| compound | space group | system | theory | remark | result |
|---|---|---|---|---|---|
| monoclinic ordered SnS₀.₅Se₀.₅ | P2₁/m | - | PET-MAD-S 1.6 (machine-learned potential) | doubtful: it relaxed to a cell whose proportions differ from the given one's by over 8% | average volume per atom 26.7 Å^3/atom |
| orthorhombic TaVSe₅ | Cmmm | - | r²SCAN | - | electronic DOS in a window of about ±0.4 eV centered on the Fermi energy 0.638 states/eV per atom |
| trigonal ordered Ga₀.₅Al₀.₅Sb | P3m1 | -3% (112̄0) biaxial strain | DFT-LDA | without LO-TO splitting | highest-frequency Γ mode without LO–TO splitting 344 cm⁻¹ |
| tetragonal Ba₂TiSnO₆ | P4/mmm | pressure: 4 GPa | HSE03 | - | calculated minimum vertical band gap 4.208 eV |
| tetragonal ordered Sn₀.₂₅Si₀.₂₅Ge₀.₅ | P4̄m2 | -1% (001) biaxial strain | PET-MAD-S 1.6 (machine-learned potential) | - | energy relative to the unstrained structure 1.547 meV per atom; ⟨σ_∥⟩ (tension positive) -1.029 GPa |
| wurtzite aluminium antimonide | P6₃mc | +1.5% (0001) biaxial strain | GGA-PBEsol | - | lowest q = 0 optical phonon frequency ν_opt (minus sign if imaginary) 44.45 cm⁻¹ |
| orthorhombic Sr₃MnVO₇ | Amm2 | - | r²SCAN | - | magnetization M 0.33 Bohr magnetons per atom |
| Cd3ZnS3Se | R3m | +2.4% biaxial strain in the (10-10) plane | Stillinger-Weber (force field) | - | energy relative to the unstrained structure 10.95 meV per atom; ⟨σ_∥⟩ (tension positive) 2.943 GPa |